formula & symmetry & theory & result \\
\hline
Cd(BH4)2 & P4_2nm, no. 102 & r²SCAN & energy separation between the two highest valence bands 0.00 eV \\
Na6ZnBr8 & Fm-3m & r2SCAN+rVV10 & E_above_hull 21 meV/atom; cohesive energy per atom 2.98 eV atom⁻¹; density 3.51 g/cc \\
ScNiRu2Ga4 & R-3m, no. 166 & r²SCAN & mean Bader basin volume V_Bader of Sc 11.1 Å^3; mean Bader basin volume V_Bader of Ni 11.9 Å^3; mean Bader basin volume V_Bader of Ru 19.2 Å^3; mean Bader basin volume V_Bader of Ga 13.8 Å^3 \\
Chevrel-phase Mo3Te4 & - & r²SCAN & imaginary dielectric function ε2 (interband only) at 3 eV 16; imaginary dielectric function ε2 (interband only) at 5 eV 9.3 \\
TlCeVCl6 & P-31c, no. 163 & r2SCAN+U+rVV10 & calculated minimum direct energy gap 1.21 eV \\
Ba2NbMoO6 & Fm-3m & r2SCAN+U shifted to the HSE06 gap & n∞ 2.47; ε_inf 6.09; optical constant n at 589 nm 2.91; direct absorption onset at α = 1 μm⁻¹ 2.42 eV; calculated onset–gap separation (E_onset − E_gap) 1.24 eV; direct absorption onset at α = 10 μm⁻¹ 2.52 eV \\
Cs3Au2Br7 & I4/mmm, no. 139 & r2SCAN+rVV10 & imaginary dielectric function ε2 (interband only) at 0.5 eV 6.3; imaginary dielectric function ε2 (interband only) at 0.75 eV 3.6; imaginary dielectric function ε2 (interband only) at 1 eV 5.3; imaginary dielectric function ε2 (interband only) at 1.25 eV 6.8; imaginary dielectric function ε2 (interband only) at 1.5 eV 4.0; imaginary dielectric function ε2 (interband only) at 2 eV 0.95 \\
Tl4SeIF & P2_1/m, no. 11 & r2SCAN+rVV10 & calculated band gap 1.18 eV \\